## Heusler GeMnRh₂(110), slab thickness = 6.4 Å
PBEsol results
net spin moment: 1.0 Bohr magnetons per atom

## Ti2CrN3 (space group Immm)
r²SCAN results
net spin moment: 0.3 Bohr magnetons per atom

## Pd2Ni3 (space group C2/m), (100) surface, 7.4 Å film
r²SCAN results
net spin moment: 0.7 Bohr magnetons per atom

## CsCrS2 (space group R-3m)
SCAN results
net spin moment: 0.8 Bohr magnetons per atom